An In atom (bonded to 6 O at 2.04 to 2.43 Å) in InGaZnO4 quenched into the amorphous state at 3 K ps⁻¹ (defect-free, quenched sample 5) was studied in r²SCAN (remark: such values missed their lab check, which had only other elements; a learned potential made the glass), where its quadrupole coupling C_Q of ¹¹⁵In equals -288 MHz and its field-gradient asymmetry η equals 0.34.

Within PBE0-D3(BJ)/SMD//B3LYP-D4, the oxidation of the Si–H bond in Si(OH)F2-H by H2O2 in aqueous solution (3 further explicit waters, etchant at 1 mol/L, multistep oxidation) (remark: this method missed its lab check; the change with temperature is unreliable) is found to have a log10 of the Eyring rate per bond in s⁻¹ (80 °C, 1 mol/L of etchant) of -0.5.

Within r²SCAN, Al substituting for Mo at the coincidence interface of tetragonal MoSi2(110) with Ti-terminated TiN(111) (one solute atom per 0.71 nm², matched at 4:9 surface cells, rotated by 0.1°, TiN strained by 0.9% and 0.6%) (remark: this method missed its lab check; an idealized interface, with no sites tried inside the TiN; the conductor would break within itself first) is found to have a Rice-Wang change in the work of separation per solute atom (negative if embrittling) (solute on the MoSi2 fracture surface) of -1.05 eV and a change in the work of separation per area (solute on the MoSi2 fracture surface) of -0.24 J/m².

dissociation of adsorbed CH3OH into CH2OH* and H* on Si-terminated TaSi2(10-12) was studied in harmonic transition-state theory on optB88-vdW//rev-vdW-DF2 (remark: the same calculation in rev-vdW-DF2 missed its lab check on barriers), where its log10 of the forward rate constant in s⁻¹ (200 °C) equals -0.5, its log10 of the forward rate constant in s⁻¹ (300 °C) equals 1.8, its log10 of the forward rate constant in s⁻¹ (400 °C) equals 3.5, its log10 of the backward rate constant in s⁻¹ (300 °C, per site at unit coverages) equals -0.6 and its log10 of the reaction probability per collision from the gas (300 °C) equals -9.6.

Within optB88-vdW on rev-vdW-DF2 geometries, an ordered monolayer of the phosphonic acid C2H7O3P (R-PO(OH)2 → RPO3H* + H*, R = ethyl, H* on a surface anion) on bare anatase TiO2(101) (remark: not checked against measurements; a small difference, which magnifies errors) is found to have a reaction energy per added molecule (on going from 2.58 to 3.45 per nm², negative if favourable) of -2.5 eV.

the gas-phase dissociation AsCl2(NEt2) → AsCl(NEt2) + Cl was studied in ωB97M-V//ωB97X-D3(BJ) (remark: not checked against measurements), where its bond dissociation energy at 0 K equals 3.31 eV.

GaN in the P63mc structure containing 6.1×10²⁰ zinc impurities per cubic centimeter on 1.39% of the gallium lattice positions (periodic array of neutral dopants, at the undoped r2SCAN lattice, no spin-orbit coupling) was studied in TASK on r²SCAN geometries (remark: the same calculation in HSE06 missed its lab check), where its rise of the absorption edge equals 0.072 eV.

Within r²SCAN+rVV10, O3-adsorbed hydroxylated m-HfO2 (-111) surface, 2.3 bridging and 2.3 terminal OH groups/nm² (coverage 0.76 per nm², intact) (remark: not checked against measurements) is found to have an adsorption energy (negative if bound) of -0.97 eV.

Within PBEsol, a (100) superlattice of rutile TiO2 and SnO2 (5 and 1 cation planes in turn, stress-free, space group P2, the ideal rutile cell's axes) (remark: not checked against measurements; the rutile cell can't hold a distortion that may lower it; functionals disagree on whether it's polar; undoped rutile TiO2 comes out much too soft) is found to have a mean polar displacement of Ti along a of 0.000 Å, a mean polar displacement of Ti along b of 0.000 Å and a mean polar displacement of Ti along c of 0.081 Å.

The Hf_Bi defect in Aurivillius-phase Bi2O9SrTa2 (Cmc2_1, orthorhombic) was studied in r²SCAN, where its distance from the Hf atom to its nearest neighbour, O (charge +1) equals 1.96 Å and its displacement of the Hf atom from the lattice site (charge +1) equals 0.32 Å.

The Zr_Al defect in alpha-Al2O3 (R-3c, rhombohedral) (charge -1, spin 1, about C3 symmetry, nucleus: O with 4 Al at 1.86 to 2.00 Å, 3.27 Å from the atom with the most spin, mean of 3 alike) was studied in HSE06, where its isotropic ¹⁷O hyperfine coupling a equals -2.01 MHz, its axial ¹⁷O hyperfine coupling b (A∥ = a + 2b) equals -0.42 MHz, its quadrupole coupling eQVzz/h of ¹⁷O equals 2.12 MHz, its field-gradient asymmetry η equals 0.45, its net spin on the atom (in its Voronoi cell) equals 0.010 electrons and its net p spin on the atom (in its PAW sphere) equals 0.001 electrons.

Within HSE06 ΔSCF on r²SCAN+rVV10 geometries, a Cl atom (bonded to 2 Zr of the surface) of reacted Si2Cl6 (split into Cl4Si2 (on O and Zr) and 2 × Cl (on Zr)) on bare m-ZrO2(-111) surface (coverage 0.75 per nm²) (remark: its lab check passed, but had no case like this; other products may be lower) is found to have a core-level Cl 2p3/2 binding energy (from the vacuum level of the adsorbate-free surface, calibrated to one measured line) of 203.28 eV.